DFT results

We ran r2SCAN on hexagonal W3NbS8 in P-6m2, no. 187 and found that its density of states N(E) averaged over approximately EF ± 0.4 eV is 0.182 states/eV per atom.

When cubic platinum dibismuthide in Pa-3, no. 205 (at the lattice parameters of PtSb2) is calculated with PBE, the density of states N(E) averaged over approximately EF ± 0.4 eV is 0.297 states/eV per atom.

We ran r2SCAN+SOC on monoclinic Sn5Si7 in Cm, no. 8 (biaxial ε∥ = +2%, (001) plane) and found that its density of states N(E) averaged over approximately EF ± 0.4 eV is 0.057 states/eV per atom.

When trigonal Ti7SiC8 in P3m1, no. 156 is calculated with optB88-vdW, the density of states N(E) averaged over approximately EF ± 0.4 eV is 0.487 states/eV per atom.

We ran PBE on cubic Ti2MgS4 in Fd-3m, no. 227 (under 9 GPa pressure) and found that its density of states N(E) averaged over approximately EF ± 0.4 eV is 0.637 states/eV per atom.

When orthorhombic ordered W0.6Mo0.4Si2 in Fmmm, no. 69 (sheared by +3.6% between the [100] and [001] axes) is calculated with SCAN, the density of states N(E) averaged over approximately EF ± 0.4 eV is 0.103 states/eV per atom.

We ran PBE on Hf2ZrNbO8 in Pmm2 (remark: doubtful) and found that its density of states N(E) averaged over approximately EF ± 0.4 eV is 0.254 states/eV per atom.

When orthorhombic RuNi3Si8 in Cmmm, no. 65 is calculated with PBE, the density of states N(E) averaged over approximately EF ± 0.4 eV is 0.252 states/eV per atom.

When orthorhombic In4Ga2As3Sb3 in Amm2, no. 38 is calculated with PBE, the density of states N(E) averaged over approximately EF ± 0.4 eV is 0.309 states/eV per atom.

We ran LDA on orthorhombic Ti2NbVSi8 in Pmm2, no. 25 and found that its density of states N(E) averaged over approximately EF ± 0.4 eV is 0.452 states/eV per atom.

We ran PBEsol on orthorhombic YMn2GeC in Cmcm, no. 63 ((100)-layered antiferromagnetic order) and found that its density of states N(E) averaged over approximately EF ± 0.4 eV is 0.796 states/eV per atom, its largest atomic spin magnetic moment is 1.147 μB and its E − EFM (FM-initialized reference) is 44.35 meV per Mn atom.

We ran r2SCAN+D3(BJ) on monoclinic ordered MoSe0.5Te1.5 in Pm, no. 6 (biaxial ε∥ = +2%, (001) plane) and found that its density of states N(E) averaged over approximately EF ± 0.4 eV is 0.343 states/eV per atom, its E_strain is 8.693 meV per atom and its mean in-plane stress σ∥ (positive = tensile) is 2.951 GPa.

We ran PBEsol on cubic Ti4Co7Ge6 in Im-3m, no. 229 (sheared by +4.5% between the [110] and [001] axes) and found that its density of states N(E) averaged over approximately EF ± 0.4 eV is 0.635 states/eV per atom, its E_strain is 9.719 meV per atom and its tangential stress is 5.420 GPa.

When monoclinic PdCrO2 in C2/m, no. 12 (uniaxial [010] strain of -3%) is calculated with LDA (remark: doubtful: the average over energy may be far from the value at the Fermi level itself, and can even change the other way), the density of states N(E) averaged over approximately EF ± 0.4 eV is 0.441 states/eV per atom.

When tetragonal ordered Cd0.75Hg0.25O in P4/mmm, no. 123 (at the lattice parameters of MnCd3O4) is calculated with WC, the density of states N(E) averaged over approximately EF ± 0.4 eV is 0.090 states/eV per atom.

When HfTaC2 in Pm (+1.5% shear strain between [001] and [010]) is calculated with r2SCAN, the density of states N(E) averaged over approximately EF ± 0.4 eV is 0.235 states/eV per atom, the E_strain is 1.966 meV per atom and the tangential stress is 3.598 GPa.

We ran PBE on La2C3 in I-43d (-1.5% uniaxial strain along [111], other dimensions held) (remark: doubtful: the cells may differ in a second way, such as a distortion that only some of them made, so their differences needn't come from the stated change) and found that its density of states N(E) averaged over approximately EF ± 0.4 eV is 0.620 states/eV per atom, its E_strain is 0.196 meV per atom and its axial stress under uniaxial loading (tensile positive) is -1.734 GPa.

We ran r2SCAN+rVV10 on tetragonal SnCuS2 in P4mm, no. 99 (under 2 GPa pressure) and found that its density of states N(E) averaged over approximately EF ± 0.4 eV is 0.328 states/eV per atom.

We ran PBEsol on trigonal Ta5MoC3N3 in P3m1, no. 156 (uniaxial [11-20] strain of +1%) and found that its density of states N(E) averaged over approximately EF ± 0.4 eV is 0.352 states/eV per atom, its E_strain is 1.695 meV per atom and its axial stress under uniaxial loading (tensile positive) is 5.478 GPa.

We ran PBE on Ti4Pt3PdSi8 in Pm and found that its density of states N(E) averaged over approximately EF ± 0.4 eV is 0.572 states/eV per atom.

We ran rVV10 on Bi8Se3Te in P3m1 and found that its density of states N(E) averaged over approximately EF ± 0.4 eV is 0.532 states/eV per atom.

We ran PBEsol on tetragonal Ta2Al in P4_2/mnm, no. 136 (at the lattice parameters of V2Al) and found that its density of states N(E) averaged over approximately EF ± 0.4 eV is 0.555 states/eV per atom.

When rhombohedral InBN2 in R32, no. 155 (under 8 GPa pressure) is calculated with TPSS, the density of states N(E) averaged over approximately EF ± 0.4 eV is 0.116 states/eV per atom.

We ran PW91 on Nb2Mo4Co7 in R3m and found that its density of states N(E) averaged over approximately EF ± 0.4 eV is 1.205 states/eV per atom, its near-EF spin polarization is -4.11 % and its largest atomic spin magnetic moment is 0.896 μB.